* the second transition state in the aqueous cleavage of the Ge-O bond of Ge(SiH3)3-OH (a cluster model of SiGe) by OH⁻, 3 further explicit waters, etchant at 1 mol/L, associative path; at this point: Ge-O breaks and H transfer: B3LYP-D4/C-PCM internuclear distance of the scissile Ge–O bond to the leaving group 2.727 Å, magnitude of the unstable-mode frequency 703 cm⁻¹
* third intermediate in the aqueous cleavage of the Ge-O bond of Ge(OH)-OGeOH (a cluster model of GeO) by HF with H3O⁺, 3 further explicit waters, etchant at 1 mol/L, its parts already together, associative path; at this point: adduct: B3LYP-D4/C-PCM internuclear distance of the scissile Ge–O bond to the leaving group 2.007 Å, d(Ge–F) of the new bond 1.860 Å, angle subtended at the central atom by the added group and the leaving group 91 deg
* second transition state in the aqueous cleavage of the Ge-O bond of Ge(OH)3-OH by F⁻, 3 further explicit waters, etchant at 1 mol/L, associative path; at this point: Ge-O breaks and 2 H transfers: B3LYP-D4/C-PCM internuclear distance of the scissile Ge–O bond to the leaving group 2.767 Å, magnitude of the unstable-mode frequency 87 cm⁻¹
* second transition state for Ge–O bond cleavage in Ge(OH)₃-OGe(OH)₃ (GeO₂ cluster model) by H₃PO₄ in aqueous solution, 1 further explicit water, etchant at 1 mol/L, associative path; at this point: H transfer: B3LYP-D4/C-PCM internuclear distance of the scissile Ge–O bond to the leaving group 1.796 Å, magnitude of the unstable-mode frequency 270 cm⁻¹
* first saddle point on the reaction path for Ge–O bond rupture by H₃PO₄ in water-solvated GeH(SiH₃)₂-OH (cluster model for SiGe), 3 further explicit waters, etchant at 1 mol/L, associative path; at this point: Ge-O forms and H transfer: B3LYP-D4/C-PCM internuclear distance of the scissile Ge–O bond to the leaving group 1.963 Å, magnitude of the unstable-mode frequency 386 cm⁻¹, interatomic distance r(Ge-O) for the developing bond 2.472 Å, angle between the incoming and leaving groups at the reaction center 172 deg
* the fourth transition state in the aqueous cleavage of the Ge-O bond of Ge(OH)F2-OSiH3 (a cluster model of SiGe's oxide) by HF2⁻, 3 further explicit waters, etchant at 1 mol/L, associative path; at this point: Ge-O breaks: B3LYP-D4/C-PCM internuclear distance of the scissile Ge–O bond to the leaving group 2.972 Å, magnitude of the unstable-mode frequency 58 cm⁻¹